Computed values

PdPtAgGa (I4/mmm), +1% biaxial strain in the (001) plane by MACE-MPA-0 (machine-learned potential) → mean atomic volume 15.9 A^3/atom
rhombohedral Hg5S3SeTe (R3m, no. 160) by GGA-PBEsol (remark: without LO-TO splitting) → highest optical phonon frequency at Γ 273 cm⁻¹
tetragonal HfGeN2O (I4mm, no. 107), in the HfZrN2O lattice by SCAN → electronic density of states near the Fermi level (within about 0.2 eV) 0.065 states/eV per atom
monoclinic magnesium fluorozirconate (MgZrF6) (C2/m, no. 12) by rev-vdW-DF2 → computed bandgap energy 6.82 eV
Cs2H2STe (Pm) by AFQMC → E_coh per atom 2.731 eV/atom
triclinic Cs2Nb2TeSSe4 (P1, no. 1) by r²SCAN-L → electronic density of states near the Fermi level (within about 0.2 eV) 0.283 states/eV per atom
trigonal MgScTi (P3m1, no. 156) by PBEsol+SOC → mean atomic volume 20.5 A^3/atom
tetragonal CaCoMnGe2 (I-4m2, no. 119), +1% equibiaxial strain in (001) by LDA → magnetic moment per atom 0.42 Bohr magnetons per atom
tetragonal GdTeSe2O (P4/nmm, no. 129) by r²SCAN (remark: without LO-TO splitting) → highest optical phonon frequency at Γ 454 cm⁻¹
rhombohedral Y2In2AlN5 (R-3m, no. 166) by GGA-PBEsol → CBM effective mass 0.38 m0
monoclinic Sr4As2ClBr (P2/m, no. 10), +2% equibiaxial strain in (100) by HISS → computed smallest valence-to-conduction band gap at the same k-point 2.266 eV
orthorhombic RbBeCl3 (Cmc21, no. 36), uniaxially strained by +2.4% along [001] by r²SCAN → d_max from Rb to its first coordination shell 3.868 Å, mean transverse normal strain -0.774 %
tetragonal KNaMg2As2 (P4mm, no. 99) by rMGGAC (remark: doubtful) → hole conductivity effective mass (directional harmonic mean) 0.531 m0
tetragonal KInS2 (I-4m2, no. 119) by GGA-PBEsol → bulk elastic modulus 34 GPa
rock-salt ZrN (Fm-3m), -0.8% biaxial strain in the (110) plane by LDA → electronic density of states near the Fermi level (within about 0.2 eV) 0.315 states/eV per atom, avg. Fermi velocity vF 10.54 10⁵ m/s, strain energy 2.437 meV per atom, avg. in-plane stress (+ = tension) -4.275 GPa
orthorhombic TiAu5 (Cmmm, no. 65) by BLYP → electronic density of states near the Fermi level (within about 0.2 eV) 0.743 states/eV per atom, DOS spin polarization near EF 29.05 %, maximum atom-resolved spin moment 0.579 Bohr magnetons
Nd2PtPdP2 (P-6m2), on the lattice of La2PtPdP2 by GGA-PBEsol → mean distance to the closest neighbouring atom 2.668 Å, mean distance d_avg of the 12 nearest atoms from the Nd site 3.149 Å
Al5P2AsBi2 (C2) by GGA-PBEsol → polycrystalline shear wave velocity 2.708 km/s, θD^el 307.6 K
tetragonal NaPtPS4 (I4/mcm, no. 140) by HSE → CBM effective mass 0.57 m0
tetragonal MoSnS4 (I-4, no. 82), in the HfSnS4 lattice by GW (G0W0 from HSE06) (remark: doubtful) → computed smallest valence-to-conduction band gap at the same k-point 0.712 eV
rhombohedral Ag2SnGeBr6 (R3, no. 146) by GGA-PBEsol → bulk elastic modulus 17 GPa
orthorhombic Y2ZnSi2 (Immm, no. 71) by r²SCAN → computed bandgap energy 0.00 eV
orthorhombic lutetium orthoborate (LuBO3) (Pmmn, no. 59) by r²SCAN → softest optical mode frequency at q = 0 (negative if unstable) 102.8 cm⁻¹
trigonal GaAlAsSb (P3m1, no. 156), at 4 GPa by GGA-PBEsol (remark: without LO-TO splitting) → highest optical phonon frequency at Γ 352 cm⁻¹